Computed values

crystal, symmetry, case, functional, work function [eV]
BaBeSi, P6₃/mmc, (101̄2) slab, r²SCAN, 2.71
Ta₂VRh, Fm3̄m, (111) slab, r²SCAN, 3.64
Ta₂NiAl₃, R3̄m, "(112̄0) slab, treated as non-magnetic", r²SCAN, 4.34
AgWO₃, Pm3̄m, (221) slab, r²SCAN, 4.44
Rh3Bi2, R-3m, (01-18) surface, r²SCAN, 4.28
Co₂Al₂Si, P3̄m1, "(0001) slab, treated as non-magnetic", r²SCAN, 4.41
Fe3Rh2Ir3, P4/mmm, (103) surface, r²SCAN, 4.80
NiBe₃, Pm3̄m, "(110) slab, treated as non-magnetic", r²SCAN, 4.85